Computed values

Crystal, Symmetry, Theory, Result, lab value
CuPSe, Cc, r2SCAN, computed band gap 0.60 eV, -
Ba₃N₄, C2, r2SCAN, density 4.41 g/cm³; cohesive energy 4.21 eV/atom; states at Fermi level 0.65 per eV per atom, -
GeClF, P21, r²SCAN+rVV10, formation energy -1.56 eV/atom, -
schafarzikite-type zinc antimonite, -, the Bethe-Salpeter equation (on r²SCAN's bands), binding energy of the lowest singlet exciton by the Bethe-Salpeter equation 0.457 eV; height of the first bright exciton above the lowest singlet 278 meV; separation of the lowest singlet from the first that isn't dark 183 meV; height of the lowest singlet exciton above the lowest triplet 240.2 meV, -
CsKCl2, P4/mmm, HSE06, computed band gap 6.63 eV, -
LiLa₂TaO₆, R3̄, HSE06, volume 12.7 Å³/atom, -
dialuminum trisulfide, R3̄c, r2SCAN, formation energy -1.21 eV/atom, "Al2S3 (P61): formation enthalpy = -724 kJ/mol (single crystal, 298 K)"
LuYBi₂O₆, R3, r2SCAN, computed band gap 3.48 eV, -